Calculated properties

1. baddeleyite-type hafnium dioxide, hydrogen–barium defect pair (H_i–Ba_Hf), charge 0, spin 1/2, about C1 symmetry, nucleus: Hf with 7 O at 1.98 to 2.35 Å, 2.28 Å from the atom with the most spin: r²SCAN on HSE06 geometries (remark: this charge is never the stable one; the isotropic part lacks core polarization) isotropic ¹⁷⁷Hf hyperfine coupling a -18.8 MHz, axial ¹⁷⁷Hf hyperfine coupling b (A∥ = a + 2b) -0.56 MHz